Calculated properties

We ran r2SCAN50 on Cu₆SnMoSe₄S₄ [Imm2, no. 44] and found that its calculated Eg^dir is 4.293 eV.
We ran DFT-PBEsol on CuCd₂GaTe₄ [I-42m, no. 121] and found that its calculated Eg^dir is 0.334 eV.
We ran hybrid DFT (HSE06) on BeCd₄Se₃Te₂ [Imm2, no. 44] (P = 1 GPa) and found that its calculated Eg^dir is 1.430 eV.
We ran PBE0-1/3 on HfSSe [P3m1, no. 156] ((0001) in-plane biaxial strain of -0.8%) and found that its calculated Eg^dir is 2.976 eV.